formula & symmetry & case & functional & remark & result \\
\hline
(GaₓAg₁₋ₓ)₂O₃ (x = 0.625) & C2/m, monoclinic & disordered solid solution & r2SCAN meta-GGA & The cell didn't keep the structure that is given, since its atoms lie 0.31 Å (rms) from their sites and it was strained by 4%, so its values are those of a distorted form & mean lengths of the given structures bonds (Ga–O) 1.97 Å; mean lengths of the given structures bonds (Ag–O) 2.16 Å \\
Sr3GeO5 & P4/ncc & F on O's site, site 4c at 0.25 0.25 0.21, in the growth that favours it most & r²SCAN with HSE06 band edges & - & formation energy with Fermi level at valence band top (charge +1) -2.90 eV; formation energy with Fermi level at valence band top (charge -1) 5.48 eV \\
β-mercury sulfide & F-43m, cubic & Li substitutional on Hg, at the allowed chemical potentials that minimize its formation energy & r²SCAN+rVV10 with HSE06 band edges & - & formation energy with Fermi level in mid gap 0.55 eV \\
SrSn₂Cl₆·5H₂O & C2/c, monoclinic & N substitutional on O, 8f site at (0.18, 0.07, 0.32) & r²SCAN+rVV10 with HSE06 band edges & - & transition level above valence band (+1/-1) 1.61 eV; transition level below conduction band (+1/-1) 3.21 eV \\
Ca₅ZnO₆ & C2/m, monoclinic & Li substitutional on Zn & r²SCAN with HSE06 band edges & further charges may be stable & emission width at 300 K (electron capture at charge 0) 0.61 eV \\
Ta2MoO6 & C2/m & - & r2SCAN meta-GGA & - & sizes of spin moments (with spin-orbit coupling, Mo) 1.59 μB \\
L12 Mn3Ge & Pm-3m & (110) surface, ending in half a plane of Mn over MnGe & r2SCAN meta-GGA & - & surface energy 1.61 J/m2 \\
bcc calcium & - & (100) slab, Ca termination above Ca & r2SCAN meta-GGA & - & tensile surface stress averaged over directions 0.6 N/m \\
Mg2NbN3 & C2/c & Nb vacancy, in the growth that favours it most & r²SCAN with HSE06 band edges & further charges may be stable & formation energy with Fermi level at valence band top (charge -5) 14.86 eV \\
ScZn₂Sn & P4/mmm, tetragonal & neutral missing Sc atom, in the scandium-rich limit & r2SCAN meta-GGA & - & unrelaxed formation energy 2.69 eV; change of net moment 0.0 μB \\
NaZnP & P4/nmm, tetragonal & Pm substitutional on Na & r²SCAN with HSE06 band edges & further charges may be stable; 4f levels left out & transition level above valence band (+2/+1) 1.22 eV; transition level below conduction band (+2/+1) 0.55 eV \\
GaRuO4 & P21/c & (11-1) surface, ending in O over GaRuO2, from the bulk band edges & r2SCAN meta-GGA & - & ionization energy 6.90 eV \\
Zr₄CoP & P4/mcc, tetragonal & (101) slab, 2 Zr termination above CoP & r2SCAN meta-GGA & - & tensile surface stress averaged over directions 1.8 N/m \\
RhIn0.5Mn0.5 & Pm-3m & random alloy & r2SCAN meta-GGA & - & mean sizes of spin moments in atomic spheres (Rh) 0.10 μB; mean sizes of spin moments in atomic spheres (Mn) 4.03 μB \\
Y₃CoAlS₇ & P6₃, hexagonal & (10-10) slab, half a layer of Co termination above S, S, S, Y, Y, S, AlS, Y, S, S, S, S, Y, AlS, S, Y, Y, S, S, S and 2 Co, from the bulk band edges & HSE06 hybrid DFT & - & ionization energy 6.42 eV \\
beta-gallium oxide & - & vacancy–In defect pair (v(Ga)–In(Ga)) & PBE0 & In_Ga–v_Ga(+1) can rearrange into a lower defect; In_Ga–v_Ga can rearrange into a lower defect; the host may rearrange around In_Ga–v_Ga(+1); v_Ga(+1) can rearrange into a lower defect; the host may rearrange around v_Ga(+1); v_Ga can rearrange into a lower defect & binding energy (positive if they attract) (In_Ga(0) + v_Ga(+1) → In_Ga–v_Ga(+1)) -0.91 eV \\
barium arsenate & R-3m, rhombohedral & missing O atom, 18h site at (0.16, 0.84, 0.57) & DD-RSH-CAM & further charges may be stable & transition level above valence band (+2/0) 4.01 eV; transition level below conduction band (+2/0) 4.30 eV \\
Nd₂CoPtO₆ & P2₁/c, monoclinic & Nd vacancy hopping, ion charge: 3, path: the easiest that leads in all three directions & r²SCAN+U on a learned potential's paths & - & migration barrier in all three directions 3.08 eV \\
ordered Sn₀.₅Ge₀.₅Te & R3m, rhombohedral & N substitutional on Te, 3a site, fractional coordinates 0, 0, 0.78, growth limit where the defect forms most readily & r²SCAN+rVV10 with HSE06 band edges & - & formation energy with Fermi level at valence band top (charge 0) 2.28 eV; formation energy with Fermi level at valence band top (charge -1) 2.29 eV \\
Ba3Lu4O9 & R32 & Zr on Lu's site, site 6c at 0 0 0.28 & r²SCAN with HSE06 band edges & The perfect crystal gains by a distortion that a defect or a carrier set off in another calculation, so it is probably unstable at 0 K, and these numbers are for the undistorted form & unpaired electrons (charge +1) 0.00; unpaired electrons (charge 0) 1 \\
MgPtSi & Pnma & (100) surface, ending in Mg over Pt & r2SCAN meta-GGA & - & tensile surface stress averaged over directions 2.1 N/m \\
X2-yttrium orthosilicate & - & missing O atom, 8f site at (0.09, 0.5, 0.14) & r²SCAN with HSE06 band edges & further charges may be stable & unpaired electrons (charge +2) 0.00; unpaired electrons (charge 0) 0.00; unpaired electrons (charge -1) 1; unpaired electrons (charge -2) 0.00 \\
ZrRhSn & P-62m, hexagonal & (11-21) slab, 2 Rh termination above 2 Zr & r2SCAN meta-GGA & - & work function 4.11 eV \\
Ba₃In₂P₄ & C2/c, monoclinic & - & r²SCAN+rVV10 & - & volume 29.9 Å³/atom \\